Sc2Ba3O5Se (P4/mmm, #123); DFT (r2SCAN); electron density of states mass 0.65 m_e; effective density of conduction states at 300 K 1.3e+19 per cm³; distance to the next conduction band 1.55 eV; hole mass 1.2 m_e; hole density of states mass 3.8 m_e; effective density of valence states at 300 K 1.9e+20 per cm³
Mg3Cs4Cl10 (I4/mmm, #139); r2SCAN+rVV10; electron density of states mass 0.49 m_e; effective density of conduction states at 300 K 8.5e+18 per cm³; distance to the next conduction band 0.35 eV; hole mass 3.3 m_e; hole density of states mass 4.6 m_e; effective density of valence states at 300 K 2.5e+20 per cm³
KCeBe2H8 (R-3m); DFT (r2SCAN); electron density of states mass 38 m_e; effective density of conduction states at 300 K 5.8e+21 per cm³; distance to the next conduction band of its spin 0.00 eV; hole mass 11 m_e; hole density of states mass 9.0 m_e; effective density of valence states at 300 K 6.7e+20 per cm³
C2H7N7 (Pnma, #62); r2SCAN+rVV10; electron density of states mass 4.9 m_e; effective density of conduction states at 300 K 2.7e+20 per cm³; distance to the next conduction band 0.00 eV; hole mass 7.3 m_e; hole density of states mass 14 m_e; effective density of valence states at 300 K 1.3e+21 per cm³
SrK2F6 (P-1, #2); DFT (r2SCAN); electron density of states mass 31 m_e; effective density of conduction states at 300 K 4.4e+21 per cm³; hole mass 7.7 m_e; hole density of states mass 20 m_e; effective density of valence states at 300 K 2.2e+21 per cm³; distance to the next valence band 0.01 eV
CrPtGeO6 (P4_2nm, #102); DFT (r2SCAN); electron density of states mass 9.5 m_e; effective density of conduction states at 300 K 7.3e+20 per cm³; distance to the next conduction band of its spin 0.00 eV; distance to the conduction bottom of the other spin 1.18 eV; hole mass 1.4 m_e; hole density of states mass 2.3 m_e
CsH4F5 (I4_1/a, #88); DFT (r2SCAN); electron density of states mass 0.60 m_e; effective density of conduction states at 300 K 1.2e+19 per cm³; distance to the next conduction band 1.77 eV; hole mass 37 m_e; hole density of states mass 37 m_e; effective density of valence states at 300 K 5.7e+21 per cm³
RuTl2Br2F4 (P-1, #2); DFT (r2SCAN); electron density of states mass 13 m_e; effective density of conduction states at 300 K 1.2e+21 per cm³; distance to the next conduction band of its spin 0.00 eV; hole mass 8.7 m_e; hole density of states mass 7.6 m_e; effective density of valence states at 300 K 5.3e+20 per cm³